First-principles data

WC predicts that a neutral tin vacancy defect (VSn) in Zr$_5$Zn$_2$Sn (space group Fmmm) (32-atom supercell, elemental reference states) (remark: doubtful: it includes the strain energy of another functional's geometry) has a defect formation enthalpy ΔH$_f$ of 4.01 eV.
DFT-HSE06 predicts that ordered MnBr$_{0.25}$Cl$_{0.25}$I$_{2.5}$ (space group Imm2) has a total magnetic moment per atom of 1.00 Bohr magnetons per atom.